compound, space group, theory, heat of formation [eV atom⁻¹], lab value
TaC, P63/mmc, r2SCAN, -0.6, TaC (Fm-3m): formation enthalpy = -144.7 kJ/mol (298 K)
lithium zirconium bromide Li2ZrBr6, "P-31m, No. 162", rev-vdW-DF2, -1.5, -
intermetallic Na2Au6In5, "Pm-3, No. 200", r2SCAN, -0.3, -
Ba2Si2HF, R3m, r2SCAN, -1.4, -